First-principles data

1. scandium molybdenum oxide (Sc2MoO6) (P42/mnm): phonons at Γ and the response to a field (r2SCAN) AMSET input static dielectric constant ε0 52.4, polar phonon effective energy ħω_eff 77 meV
2. bismuth scandium sulfide (Bi3ScS6) (P21/m), temperature: 600, bands: hse06, carriers: holes, doping: 19: phonons at Γ and the response to a field (r2SCAN+rVV10) AMSET input static dielectric constant ε0 55.3, polar phonon effective energy ħω_eff 27 meV
3. chalcopyrite cadmium tin phosphide: phonons at Γ and the response to a field (r2SCAN) AMSET input static dielectric constant ε0 13.5, polar phonon effective energy ħω_eff 38 meV
4. strontium gallium arsenide (Sr3Ga2As4) (C2/c): phonons at Γ and the response to a field (r2SCAN+rVV10) AMSET input static dielectric constant ε0 17.0, polar phonon effective energy ħω_eff 22 meV
5. Pb2SnO4 (lead-tin yellow type I) (P42/mbc): phonons at Γ and the response to a field (r2SCAN) AMSET input static dielectric constant ε0 12.8, polar phonon effective energy ħω_eff 43 meV
6. indium gallium antimonide (InGa2Sb3) (Cc): phonons at Γ and the response to a field (r2SCAN+rVV10) AMSET input static dielectric constant ε0 17.1, polar phonon effective energy ħω_eff 25 meV
7. Mg2Ga2Te2S3 (P-3m1), temperature: 600, bands: hse06, carriers: holes, doping: 19: phonons at Γ and the response to a field (r2SCAN+rVV10) AMSET input static dielectric constant ε0 12.2, polar phonon effective energy ħω_eff 34 meV
8. lead scandium telluride (PbSc2Te4) (C2/m): phonons at Γ and the response to a field (r2SCAN+rVV10) AMSET input static dielectric constant ε0 28.3, polar phonon effective energy ħω_eff 19 meV
9. Be2GeSiP4 (I-4): phonons at Γ and the response to a field (r2SCAN) AMSET input static dielectric constant ε0 10.3, polar phonon effective energy ħω_eff 54 meV
10. indium aluminum phosphide (In3AlP4) (P-43m): phonons at Γ and the response to a field (r2SCAN) AMSET input static dielectric constant ε0 11.7, polar phonon effective energy ħω_eff 43 meV
11. BaSr2AlO4F (I4/mcm): phonons at Γ and the response to a field (r2SCAN) AMSET input static dielectric constant ε0 13.3, polar phonon effective energy ħω_eff 51 meV
12. LiGaO2 (Pna21): phonons at Γ and the response to a field (r2SCAN) AMSET input static dielectric constant ε0 6.6, polar phonon effective energy ħω_eff 81 meV
13. Ga4SnSb2Te (I-42m): phonons at Γ and the response to a field (r2SCAN+rVV10) AMSET input static dielectric constant ε0 17.5, polar phonon effective energy ħω_eff 22 meV
14. Ba2Zn2Sb2O (P63/mmc): phonons at Γ and the response to a field (r2SCAN) AMSET input static dielectric constant ε0 18.7, polar phonon effective energy ħω_eff 26 meV
15. Sb2OSe2 (C2/m): phonons at Γ and the response to a field (r2SCAN+rVV10) AMSET input static dielectric constant ε0 61.2, polar phonon effective energy ħω_eff 29 meV
16. magnesium zinc selenide (MgZnSe2) (P-4m2): phonons at Γ and the response to a field (r2SCAN+rVV10) AMSET input static dielectric constant ε0 8.0, polar phonon effective energy ħω_eff 35 meV